DFT results

ωB97M-V/SMD//B3LYP-D4 run on Ge–H bond-breaking reaction between the F⁻ anion and GeH3-H with water as solvent, explicit solvation by 3 extra waters, 1 molar etchant, direct channel, not via an adduct (remark: this method missed its lab check) finished: relative electronic energy of the pre-reactive complex (separated reactants set to zero) = -15.9 kJ/mol, electronic energy of the transition state relative to the separated reactants (Ge-F forms, Ge-H breaks and H transfer) = 128.9 kJ/mol, relative electronic energy of the product complex (separated reactants set to zero) = 13.9 kJ/mol
ωB97M-V/SMD//B3LYP-D4 run on Ge–O hydrolysis (cluster: GeCl3-OGeH3, model for: GeO2, reagent and solvent: water), associative mechanism, in pure water, 3 extra water molecules treated explicitly (remark: this method missed its lab check) finished: relative electronic energy of the pre-reactive complex (separated reactants set to zero) = -24.7 kJ/mol, electronic energy of the first intermediate (adduct) relative to the separated reactants = -31.8 kJ/mol, ΔE(TS2, H transfer) relative to separated reactants = -16.0 kJ/mol, electronic energy change on forming the second intermediate (an adduct) from the isolated reactants = -36.5 kJ/mol, ΔEel of the H-transfer transition state TS3 vs. separated reactants = -19.3 kJ/mol, IM3 adduct electronic energy (vs. free reactants) = -31.6 kJ/mol
ωB97M-V/SMD//B3LYP-D4 run on the aqueous oxidation of the Si-Si bond of Si(SiH3)2(OH)-SiH3 (a cluster model of silicon) by H2SO5, 3 further explicit waters, etchant at 1 mol/L, its parts already together, multistep oxidation (remark: this method missed its lab check) finished: relative electronic energy of the pre-reactive complex (separated reactants set to zero) = -38.3 kJ/mol, electronic energy of TS1 (Si–O bond formation and H transfer) relative to the separated reactants = 31.0 kJ/mol, Eel(adduct intermediate) − Eel(separated reactants) = 28.1 kJ/mol, electronic energy of the second transition state relative to the separated reactants (Si-O forms, Si-Si breaks, O-O breaks and H transfer) = 34.7 kJ/mol, relative electronic energy of the product complex (separated reactants set to zero) = -574.3 kJ/mol
ωB97M-V/SMD//B3LYP-D4 run on the aqueous cleavage of the Si-N bond of SiCl(OH)2-NHSiH3 (a cluster model of nitride with leftover Cl) by H3PO4, 3 further explicit waters, etchant at 1 mol/L, associative path (remark: this method missed its lab check) finished: relative electronic energy of the pre-reactive complex (separated reactants set to zero) = -47.7 kJ/mol, electronic energy change from the separated reactants to the first transition state (forming the Si-O bond) = -35.2 kJ/mol, electronic energy of the first intermediate (adduct) relative to the separated reactants = -58.7 kJ/mol, electronic energy of TS2 (2 H transfers) relative to the separated reactants = -43.6 kJ/mol, electronic energy change on forming the second intermediate (an adduct) from the isolated reactants = -79.3 kJ/mol, electronic energy of TS3 (Si-N bond cleavage) relative to the separated reactants = -49.5 kJ/mol
ωB97M-V/SMD//B3LYP-D4 run on Si–H bond oxidation in SiF3-H by aqueous HO2⁻, reactants plus 3 explicit H2O, etchant conc. 1 M, multistep oxidative route (remark: this method missed its lab check) finished: relative electronic energy of the pre-reactive complex (separated reactants set to zero) = -16.0 kJ/mol, Eel(adduct intermediate) − Eel(separated reactants) = -120.0 kJ/mol, relative electronic energy of the product complex (separated reactants set to zero) = -585.1 kJ/mol
ωB97M-V/SMD//B3LYP-D4 run on Ge-Ge bond breaking by NH3 in aqueous germanium etching (cluster model Ge(GeH3)(OH)2-GeH3), explicit solvation by 3 extra waters, 1 molar etchant, direct channel, not via an adduct (remark: this method missed its lab check) finished: relative electronic energy of the pre-reactive complex (separated reactants set to zero) = -43.6 kJ/mol, electronic energy of the first transition state relative to the separated reactants (Ge-N forms and Ge-Ge breaks) = 54.2 kJ/mol, ΔEel(INT, bond cleaved, new group on the central atom) vs. separated reactants = 51.5 kJ/mol, ΔE(TS2, H transfer) relative to separated reactants = 88.5 kJ/mol, relative electronic energy of the product complex (separated reactants set to zero) = -38.7 kJ/mol
ωB97M-V/SMD//B3LYP-D4 run on aqueous cleavage of the Si-H bond of Si(OSiH3)(SiH3)(OH)-H (a cluster model of silicon with oxygen) by HF2⁻, 3 additional explicit H₂O, etchant at 1 mol L⁻¹, associative reaction path (remark: this method missed its lab check) finished: relative electronic energy of the pre-reactive complex (separated reactants set to zero) = -36.6 kJ/mol, electronic energy change from the separated reactants to the first transition state (forming the Si-F bond) = -23.8 kJ/mol, Eel(adduct intermediate) − Eel(separated reactants) = -46.4 kJ/mol, TS2 electronic energy referenced to the free reactants (Si-H bond-breaking and H-transfer step) = -15.9 kJ/mol, relative electronic energy of the product complex (separated reactants set to zero) = -116.8 kJ/mol
ωB97M-V/SMD//B3LYP-D4 run on aqueous-phase oxidation of Si(GeH3)F2-GeH3 (a cluster representing SiGe) at the Si-Ge bond by the HO2⁻ ion, reactants plus 3 explicit H2O, etchant conc. 1 M, multistep oxidative route (remark: this method missed its lab check) finished: relative electronic energy of the pre-reactive complex (separated reactants set to zero) = -34.4 kJ/mol, Eel(adduct intermediate) − Eel(separated reactants) = -109.8 kJ/mol, electronic energy of the second transition state relative to the separated reactants (Ge-O forms, Si-Ge breaks, O-O breaks and H transfer) = -77.3 kJ/mol, relative electronic energy of the product complex (separated reactants set to zero) = -586.6 kJ/mol
ωB97M-V/SMD//B3LYP-D4 run on the aqueous cleavage of the Si-O bond of SiF3-OB(OH)3⁻ (a cluster model of borosilicate glass) by F⁻, 3 further explicit waters, etchant at 1 mol/L, associative path (remark: this method missed its lab check; continuum solvation is poor at so high a charge) finished: relative electronic energy of the pre-reactive complex (separated reactants set to zero) = -41.7 kJ/mol, electronic energy change from the separated reactants to the first transition state (forming the Si-F bond) = -36.5 kJ/mol, electronic energy of the first intermediate (adduct) relative to the separated reactants = -84.1 kJ/mol, ΔE‡_elec (separated reactants → TS2, Si–O bond formation) = -56.3 kJ/mol, electronic energy change on forming the second intermediate (an adduct) from the isolated reactants = -74.8 kJ/mol, relative electronic energy of TS3 (transfer of 2 H, separated reactants = 0) = -34.1 kJ/mol
ωB97M-V/SMD//B3LYP-D4 run on cleavage of the Si–O bond in Si(CH3)3-OSiH3, a molecular model of low-k organosilicate glass, by aqueous HF + H3O⁺, 3 extra explicit H2O, [preassociated etchant] = 1 M, direct route, no adduct (remark: this method missed its lab check) finished: relative electronic energy of the pre-reactive complex (separated reactants set to zero) = -33.8 kJ/mol, electronic energy of the transition state relative to the separated reactants (Si-F forms, Si-O breaks and 3 H transfers) = 21.1 kJ/mol, relative electronic energy of the product complex (separated reactants set to zero) = -50.1 kJ/mol
ωB97M-V/SMD//B3LYP-D4 run on reaction Ge(OH)3-OH + HF + H3O⁺ (Ge–O cleavage, aq), 3 additional explicit water molecules, 1 M preassociated etchant, associative pathway (remark: this method missed its lab check) finished: relative electronic energy of the pre-reactive complex (separated reactants set to zero) = -45.5 kJ/mol, electronic energy of TS1 (Ge–F bond formation and H transfer) relative to the separated reactants = -38.0 kJ/mol, electronic energy of the first intermediate (adduct) relative to the separated reactants = -55.0 kJ/mol, ΔE(TS2, H transfer) relative to separated reactants = -52.0 kJ/mol, electronic energy change on forming the second intermediate (an adduct) from the isolated reactants = -75.9 kJ/mol, IM3 adduct electronic energy (vs. free reactants) = -78.6 kJ/mol
ωB97M-V/SMD//B3LYP-D4 run on the aqueous cleavage of the Si-N bond of Si(NHSiH3)3-NH2 (a cluster model of silicon nitride) by HF with acetic acid, 3 further explicit waters, etchant at 1 mol/L, its parts already together, associative path (remark: this method missed its lab check) finished: relative electronic energy of the pre-reactive complex (separated reactants set to zero) = -75.4 kJ/mol, electronic energy change from the separated reactants to the first transition state (forming the Si-F bond) = -67.1 kJ/mol, Eel(adduct intermediate) − Eel(separated reactants) = -132.9 kJ/mol, ΔE(TS2, Si–N cleavage) relative to separated reactants = -87.1 kJ/mol, relative electronic energy of the product complex (separated reactants set to zero) = -138.3 kJ/mol
ωB97M-V/SMD//B3LYP-D4 run on Sn–O bond-breaking reaction with two HF in aqueous etching of SnO2, modeled by the Sn(OH)3-OSn(OH)3 cluster, 3 extra explicit H2O, [preassociated etchant] = 1 M, via initial coordination of the entering group to the metal (remark: this method missed its lab check; includes the metal's uptake of water; the metal may hold too few waters; forms with a further bridge, which can be much lower, were left out) finished: relative electronic energy of the pre-reactive complex (separated reactants set to zero) = -162.2 kJ/mol, electronic energy of TS1 (Sn–F bond formation and H transfer) relative to the separated reactants = -148.8 kJ/mol, electronic energy of INT1 (scissile bond intact, new group other than water bound to the metal) relative to the isolated reactants = -219.1 kJ/mol, electronic energy of the second transition state relative to the separated reactants (Sn-F forms and H transfer) = -175.4 kJ/mol, electronic energy of the second intermediate (bond intact, new non-water ligand on the metal) relative to separated reactants = -251.7 kJ/mol, electronic energy of TS3 (Sn-O bond cleavage) relative to the separated reactants = -193.9 kJ/mol
ωB97M-V/SMD//B3LYP-D4 run on scission of the Si-N bond of Si(NH2)3-N(SiH3)2 (a Si3N4 model cluster) by HF2⁻ in aqueous solution, 3 additional explicit H₂O, etchant at 1 mol L⁻¹, associative reaction path (remark: this method missed its lab check) finished: relative electronic energy of the pre-reactive complex (separated reactants set to zero) = -43.5 kJ/mol, electronic energy change from the separated reactants to the first transition state (forming the Si-F bond) = -43.9 kJ/mol, Eel(adduct intermediate) − Eel(separated reactants) = -89.2 kJ/mol, electronic energy of TS2 (Si-N bond cleavage and H transfer) relative to the separated reactants = 9.5 kJ/mol, relative electronic energy of the product complex (separated reactants set to zero) = -99.4 kJ/mol
ωB97M-V/SMD//B3LYP-D4 run on hydrolysis of the Si–F bond of Si(OH)2F-F in water, associative mechanism, in pure water, 3 extra water molecules treated explicitly (remark: this method missed its lab check) finished: relative electronic energy of the pre-reactive complex (separated reactants set to zero) = -44.1 kJ/mol, electronic energy change from the separated reactants to the first transition state (forming the Si-O bond) = -29.3 kJ/mol, electronic energy of the first intermediate (adduct) relative to the separated reactants = -36.0 kJ/mol, ΔE(TS2, H transfer) relative to separated reactants = -22.6 kJ/mol, electronic energy change on forming the second intermediate (an adduct) from the isolated reactants = -37.0 kJ/mol, electronic energy of the third transition state relative to the separated reactants (Si-F breaks and 2 H transfers) = -1.9 kJ/mol
ωB97M-V/SMD//B3LYP-D4 run on the aqueous oxidation of the Si-Si bond of SiH2(OH)-SiH2PH2 (a cluster model of phosphorus-doped silicon) by peracetic acid, 3 further explicit waters, etchant at 1 mol/L, multistep oxidation (remark: this method missed its lab check) finished: relative electronic energy of the pre-reactive complex (separated reactants set to zero) = -35.7 kJ/mol, TS1 electronic energy relative to infinitely separated reactants (Si-O bond forming, 2 H transfers) = 19.4 kJ/mol, Eel(adduct intermediate) − Eel(separated reactants) = 5.2 kJ/mol, electronic energy of the second transition state relative to the separated reactants (Si-O forms, Si-Si breaks and O-O breaks) = 17.0 kJ/mol, relative electronic energy of the product complex (separated reactants set to zero) = -590.9 kJ/mol